When Bi1 K1 Pb1(10-10) surface (P63mc) (4.0-Å-thick slab) is calculated with HSE (remark: doubtful: it includes the strain energy of another functional's geometry), the surface energy γ is 0.33 J m-2.

We ran SG4 on a neutral Pd vacancy (site 3 of 3) in Ca4RhPd3 (P4/mmm) (32-atom cell) and found that its average DOS within approximately ±0.4 eV of the Fermi level is 0.409 states/eV per atom.

When Au4 Sn1 (I4/m) is calculated with PET-OMat-S (machine-learned potential), the isotropic shear modulus μ (Hill approximation) is 12.02 GPa, the Young's modulus (Voigt–Reuss–Hill average) is 34.73 GPa, the second-order elastic constant C11 is 114.4 GPa, the second-order elastic constant C12 is 92.79 GPa, the second-order elastic constant C13 is 101.8 GPa and the second-order elastic constant C33 is 124.2 GPa.

When Cu4 Se7 Si2 Te1 Zn2 (P1) (pair in the far arrangement) is calculated with r2SCANh, the theoretical largest spacing between adjacent energy levels near the Fermi level is 1.580 eV and the theoretical E_LUMO − E_HOMO is 1.580 eV.